Computed values

Formula & Symmetry & System & Functional & Result \\
\hline
BaScGeF & P4/nmm & - & r2SCAN & electron effective mass m* 2.38 m_e \\
AlAsSSe₃ & P1, no. 1 & -0.8% strain applied along the [010] axis & PBEsol & strain energy 0.146 meV per atom; uniaxial stress (tension positive) -0.104 GPa \\
La₂AgAs₂O & C2/m, no. 12 & -0.8% strain applied along the [001] axis & r2SCAN & strain energy 0.143 meV per atom; uniaxial stress (tension positive) -0.262 GPa \\
Sc₂SnS₄ & Cmcm, no. 63 & - & r2SCAN & cell volume per atom 22 Å³ per atom \\
CaCdPH & P63mc & -1% biaxial strain in the (0001) plane & PET-OMat-S (machine-learned potential) & strain energy 1.270 meV per atom; ⟨σ∥⟩ (tension positive) -1.064 GPa \\
Zr₃N & P6₃22, no. 182 & with the lattice vectors of Zr₃O & PBEsol & calculated bandgap 0.0 eV \\
Ta3CrW2C3 & P3m1 & - & MACE-MPA-0 (machine-learned potential) & minimum optical phonon frequency ω_min at the Γ point (imaginary modes negative) 48.08 cm^-1 \\
V2S5 & P21/m & +1% uniaxial strain along [010] & rev-vdW-DF2 & DOS near EF (about ±0.4 eV) 0.270 states/eV per atom; strain energy 0.708 meV per atom; uniaxial stress (tension positive) 1.171 GPa \\